First-principles data

DD-PBE0 on HSE06 geometries predicts that Os on Zr's site in monoclinic ZrO2 in P21/c (charge 0, spin 1, about C1 symmetry, nucleus: Zr with 7 O at 2.05 to 2.26 Å, 3.19 Å from the atom with the most spin) (remark: hardly checked against measurements for such a metal; the isotropic part lacks core polarization) has a Zr-91 spin-dipolar hyperfine constant A_dip (A∥ = A_iso + 2A_dip) of -0.82 MHz. DD-PBE0 on HSE06 geometries predicts that the complex formed by Hf-site Sc and O-site C in ordered Hf0.5Zr0.5O2 in Pc, no. 7 (polar orthorhombic phase, Hf and Zr in alternate (001) planes, charge 0, spin 1/2, on the O site with 2 Hf and 1 Zr at a mean 2.11 Å, about C1 symmetry, nucleus: Zr with 6 O at 2.04 to 2.34 Å and 1 C at 2.36 Å, 2.36 Å from the atom with the most spin) (remark: this charge is never the stable one; the isotropic part lacks core polarization) has a Zr-91 spin-dipolar hyperfine constant A_dip (A∥ = A_iso + 2A_dip) of -8.90 MHz.